[DFT (r2SCAN)] TaNbV2C2 (P3m1): near-Fermi-level density of states (DOS, window half-width ≈ 0.2 eV) = 0.363 states/eV per atom, ħω_p (directional average) = 2.799 eV, in-plane Drude plasma frequency = 2.731 eV, Drude plasma energy ħω_p along the c axis = 2.931 eV, ⟨ρλ⟩ (orientational average) = 25.29 10⁻¹⁶ Ω m², bulk resistivity × MFP, basal plane = 26.19 10⁻¹⁶ Ω m²
[DFT (r2SCAN)] Pb3ZnSeTe3 (Amm2, no. 38) (remark: without LO-TO splitting): highest Γ-point phonon frequency = 150 cm-1
[DFT-PBEsol] Na2ScSbSe4 (P2/m, no. 10): lowest q = 0 optical phonon frequency ν_opt (minus sign if imaginary) = 63.72 cm-1
[DFT-PBEsol] Li2TaBiO6 (R3): lowest q = 0 optical phonon frequency ν_opt (minus sign if imaginary) = 155.5 cm-1
[WC] 3R-AgInO2, -2% [11-20] uniaxial strain: lowest q = 0 optical phonon frequency ν_opt (minus sign if imaginary) = 72.57 cm-1
[DFT (r2SCAN)] Mg4CdZnS6 (P2/m): volume per atom = 17.9 Å3/atom
[hybrid DFT (HSE06)] AgCuAl4 (R-3m, no. 166), lattice parameters set to RuCuAl4 values: calculated energy gap = 0.00 eV
[DFT (r2SCAN)] Nd2PtPdP2 (P-6m2, no. 187), lattice parameters set to La2PtPdP2 values: magnetic moment = 1.12 μB/atom
[hybrid DFT (HSE06)] V6AgNi (Pm-3) (remark: without LO-TO splitting): highest Γ-point phonon frequency = 295 cm-1
[DFT-PBEsol] Ti2WB6 (R-3m): volume per atom = 8.4 Å3/atom
[M06-SX] Si3C (P-4m2), +1.6% biaxial strain in the (001) plane: calculated energy gap = 0.00 eV
[PET-MAD-S 1.6 (machine-learned potential)] ordered InSb0.5P0.5 (Cm, no. 8): ΔHf = -0.24 eV per atom
[DFT (r2SCAN)] Na5LiO6 (R32, no. 155): hole eff. mass (directional harmonic avg.) = 2.929 m0, largest normal-mode wavenumber at the simulation cell's Brillouin-zone center = 765.7 cm-1
[rMS-RPBEl] FrRb2Ag3As2 (R-3m, no. 166): calculated energy gap = 1.54 eV
[SevenNet-l3i5 (machine-learned potential)] MgCdZr2Zn2 (Imma, no. 74) (remark: doubtful: it relaxed to a cell whose proportions differ from the given one's by over 8%): volume per atom = 20.0 Å3/atom
[CHGNet 0.3.0 (machine-learned potential)] NaOsO3 (R-3c): volume per atom = 11.2 Å3/atom